triclinic Fe9Al8In4 (P1, no. 1)
functional: PBEsol
average nearest-neighbor distance around In (CN = 6): 2.686 Å